Calculated properties

Si dangling bond (backed by two O and one Si) with added NH2 near the interface of SiO2 on Si(110), 1.4 Å into the amorphous SiO2 from interface 1
functional: r²SCAN
remark: one site in one model; the site was built around H, so may be tight; a lower structure may be missing; not checked against measurements
binding energy of NH2 at the defect relative to a free NH2 radical (positive if bound), same charge 0 before and after: 4.41 eV
binding energy (positive if bound) relative to a free NH2 radical (Fermi level at the VBM of Si): 4.12 eV
binding energy (positive if bound) relative to a free NH2 radical (Fermi level at mid-gap of Si): 4.41 eV
binding energy (positive if bound) relative to a free NH2 radical (Fermi level at the CBM of Si): 4.41 eV